First-principles data

r2SCAN+rVV10 run on polar o-phase (Pca21) Hf₀.₅Zr₀.₅O₂ (001) film with 6 layers of metal ions and vacuum on both sides, c as the polar axis, Hf and Zr alternating plane by plane, 26 Å² slab cell with 1 × (F replacing O on its negative face plus F⁻ added on its positive face) (remark: not checked against measurements; rough, as the bare film leaves this phase) finished: E(modified film + released H₂O) − E(bare film + consumed HF), per pair of charges added to the faces = -2.122 eV
PBEsol on r2SCAN+rVV10 geometries run on polar o-phase (Pca21) HfO₂ (001) film with 6 layers of metal ions and vacuum on both sides, [001] polar axis, two-sided H₂O adsorption, 3 per side per 26 Å² cell, sides defined by the as-cut polarization (remark: the same calculation in r2SCAN+rVV10 missed its lab check; the film left that phase as it relaxed, and what it became depends on the search; rough, as the bare film leaves this phase) finished: average adsorption energy E_ads per H₂O molecule, referenced to the clean slab (negative if favourable) = -1.104 eV